At the r2SCAN on HSE06 geometries level, the (S_N–B_Al) defect complex in wurtzite AlN (P63mc) (charge 0, spin 1/2, about Cs symmetry, nucleus: N with 1 B at 1.60 Å and 3 Al at 1.90 to 1.93 Å, 1.6 Å from the atom with the most spin, mean of 2 alike) (remark: this charge is never the stable one) shows a quadrupolar coupling constant C_Q for nitrogen-14 of 1.60 MHz and a Voronoi spin population of the atom of 0.040 electrons.
According to transition-state theory on r2SCAN+rVV10, one HF molecule in a-SiOₓ (x = 1.5, Si44O66 model) (remark: not checked against measurements; the glass is a bond-switching model; uncertain by an order of magnitude or more; a real film may be far more permeable; in some cells a lower path may be missing) has a lg P at 200 °C (permeability P in mol/(m·s·Pa), dilute permeant, median over 5 cells) of -16.4, a lg P at 400 °C (permeability P in mol/(m·s·Pa), dilute permeant, median over 5 cells) of -16.0 and a lg P at 900 °C (permeability P in mol/(m·s·Pa), dilute permeant, median over 5 cells) of -15.5.
At the r2SCAN level, an In atom inserted into amorphous Zr41Si11N48 (initially placed in the largest voids and relaxed, averaged over sites) (remark: a learned potential made the glass) shows a q_Bader(In) at the energy minimum of -0.01 e, a Bader atomic volume of In in the relaxed resting position of 23.0 Å^3, a magnetic moment of In at its equilibrium site of 0 Bohr magnetons and a shortest In–X distance (X = any atom), relaxed geometry of 2.36 Å.
According to harmonic transition-state theory on RPBE//rev-vdW-DF2, the reaction SiH3CH3* → CH3* + SiH3* on Si-terminated TaSi2(10-12) precovered with 7.9 Br per nm² (1.53 nm² cell) (remark: the surface itself rearranges; an adsorbed state may be short-lived; the layer has a lower arrangement that the search missed; the layer rearranges into a higher form than its reference, and a lower one may exist; may include a further rebuilding of the surface) has a log10 of the reverse reaction rate per site in s⁻¹ at unit coverages and 300 °C of -6.1.
At the optB88-vdW//rev-vdW-DF2 level, Al(N(CH3)2)3 adsorbed on Al-terminated D023-ZrAl3(110) (remark: the same calculation in rev-vdW-DF2 missed its lab check on binding energies) shows a harmonic free energy of adsorption at 10 Pa and 200 °C of -1.36 eV, a harmonic free energy of adsorption at 10 Pa and 300 °C of -1.04 eV and a harmonic free energy of adsorption at 10 Pa and 400 °C of -0.73 eV.
According to DD-PBE0 on r2SCAN geometries, an Pt atom inserted into amorphous HfO2 (charge state +4, E_F at midgap, averaged over the lowest-energy site of each cell) (remark: not checked against measurements; a learned potential made the glass; the glass settled further in some cells) has an E_sol vs. isolated Pt atom of 0.31 eV.
According to r2SCAN, a Ga atom (bonded to 4 O; 3.50 Å from the defect) at an O vacancy (charge 0; the missing O was bonded to 2 Ga and 2 Zn; nearest metals Ga at 1.6 Å, Ga at 1.8 Å, Zn at 2.5 Å, Zn at 2.6 Å and Zn at 2.8 Å) in amorphous ternary oxide containing gallium and zinc in a mole ratio of 2 to 1 (remark: not checked against measurements; a learned potential made the glass; with the core hole its sign may differ) has an initial-state gallium 1s core-electron binding energy minus its mean value in the film without defects of -0.29 eV and a change in the atom's initial-state Ga 1s binding energy on introducing the defect of -0.01 eV.
At the optB88-vdW//rev-vdW-DF2 level, the reaction Al(CH3)3* → Al(CH3)2* + CH3* on Al-terminated γ-TiAl(110) precovered with 3.7 CH3CH(CH3)O per nm² (lateral cell area: 1.37 nm²) (remark: the same calculation in rev-vdW-DF2 missed its lab check on clean surfaces' barriers; the layer rearranges into a higher form than its reference, and a lower one may exist; the search may have missed a lower arrangement of the layer; the barrier may be far too high, as the top wasn't joined to the reactant; no saddle, as the path falls straight to the products) shows an energy of the highest point on the proposed reaction path with respect to the isolated adsorbed products of 1.49 eV and a top of the proposed energy profile, with the gas-phase reactant as the zero of energy of 0.04 eV.
According to r2SCAN, an O atom (bonded to 3 Ga; 1.98 Å from the defect) at interstitial H (charge -1; as a hydroxyl; nearest metals Ga at 2.3 Å, Ga at 2.5 Å, Ga at 2.7 Å, Ga at 2.8 Å and Ga at 3.0 Å) in Ga2O3 in the amorphous state (remark: not checked against measurements; a learned potential made the glass; metals trap two of the electrons; includes a lasting rearrangement of the glass; without the cell's charged background, about 0.2 eV higher per unit of positive charge; with the core hole its sign may differ) has an initial-state oxygen 1s core-electron binding energy minus its mean value in the film without defects of -0.42 eV and a change in the atom's initial-state O 1s binding energy on introducing the defect of 0.20 eV.
At the rev-vdW-DF2//r2SCAN+rVV10 level, the reaction SiH2Cl2 → SiH2Cl* + Cl* (dissociative adsorption) on uncovered Au(111) surface (lateral cell area of 1.16 nm²) (remark: r2SCAN+rVV10 missed its lab check on barriers; a lower path may exist) shows an E_a from the adsorbed state of 1.22 eV, an apparent activation energy (TS relative to the separated reactants) of 0.85 eV, an activation energy of the reverse reaction of 0.73 eV and a ΔE‡_overall, largest rise from any state to a subsequent one of 1.22 eV.
According to ωB97X-D3(BJ), gaseous GeH3(hmds) (name: (bis(trimethylsilyl)amino)germane) has a Hirshfeld partial charge on germanium of 0.35 e, a partial charge (Hirshfeld) per terminal H on the central Ge of -0.07 e and a Hirshfeld group charge of the hmds ligand of -0.16 e.
At the rev-vdW-DF2//r2SCAN+rVV10 level, the etch step *AsH + HF(g) → F (on 1 Ga) + *AsH-H (HF splitting its H-F bond; once the site has reacted with 1 HF) on bare GaAs(110) (1.35 nm² cell) (remark: not checked against measurements; other bonds change too) shows an energy change for the same dissociation from isolated reactants to the lowest-energy product found, in any bonding arrangement of -0.17 eV.